Within DFT-PBEsol, ScGaAlInO6 (R3) (remark: doubtful: it includes the strain energy of another functional's geometry) is found to have an energy of mixing from ScGaAl2O6 and ScGaIn2O6 in the R3 structure of -1.972 meV/atom.